* vacuum-separated ZrO2 (-111) slab containing 6 cation layers and constructed from the monoclinic structure (space group P21/c), bare slab, 1 Zn_Zr + 1 V_O per 44 Å² cell, Zn in the middle layers: one-shot HSE06 on r2SCAN+rVV10 orbitals and geometries (remark: not checked against measurements; the k-mesh can miss a band edge) higher of the two faces' vacuum levels minus the valence band edge energy 7.59 eV, depth of the valence band maximum below the lower of the two surface vacuum levels 7.20 eV, χ (face with higher E_vac) 2.69 eV, electron affinity relative to the lower of the film's two vacuum levels 2.30 eV, calculated energy gap (counting any surface states) 4.90 eV
* free-standing slab model of the anatase (I41/amd) TiO2 (101) surface containing 6 cation layers, 2×1, bare film, 2 substitutional N on O sites and 1 O vacancy in each 39 Å² cell, dopants in the surface-most cation layer: one-shot HSE06 on r2SCAN+rVV10 orbitals and geometries (remark: not checked against measurements; the k-mesh can miss a band edge) ionization energy of the surface near the dopants 6.83 eV, E_vac − E_VBM at the far surface 7.67 eV
* substrate-free ZrO2 film with a thickness of 6 cation layers, cut parallel to the (001) plane of the polar Pca21 crystal, polar axis along c, 1×2 supercell (53 Å²) with 2 OH⁻ adsorbed on the positive surface and 2 H⁺ on the negative surface, 1 Be substituting for Zr and 1 oxygen vacancy, dopants in the outermost cation layer of the negative polar surface: one-shot HSE06 on r2SCAN+rVV10 orbitals and geometries (remark: not checked against measurements; sensitive to the arrangement of H; the k-mesh can miss a band edge) IP of the P+ surface 7.46 eV, IP on the negative side of the polarization 6.88 eV, χ (P⁺ surface) 2.22 eV, EA (negative polar face) 1.64 eV, calculated energy gap (counting any surface states) 5.24 eV
* freestanding (110)-oriented rutile TiO2 (P42/mnm) film 6 cation layers thick, unpassivated slab, 2×1 in-plane supercell, 1 Ce in place of Ti per 38 Å², dopants in the second cation plane: r2SCAN+rVV10 (remark: not checked against measurements; the k-mesh can miss a band edge) ionization energy of the surface near the dopants 7.99 eV, E_vac − E_VBM at the far surface 7.61 eV, E_vac − E_CBM at the surface near the dopants 5.84 eV, χ (surface far from the dopants) 5.45 eV, calculated energy gap (counting any surface states) 2.15 eV